Calculated properties

compound & symmetry & method & result \\
\hline
Ba3Mg3Sn8 & Immm & r2SCAN & interband contribution to ε$_2$ at 0.5 eV 62; interband contribution to ε$_2$ at 0.75 eV 32; interband contribution to ε$_2$ at 1 eV 25; interband contribution to ε$_2$ at 1.25 eV 19; interband contribution to ε$_2$ at 1.5 eV 14; interband contribution to ε$_2$ at 2 eV 17 \\
FrMn$_2$P$_6$O$_{18}$ & C2/m & r²SCAN+U & N(E$_F$) with SOC 0.10 per eV per atom \\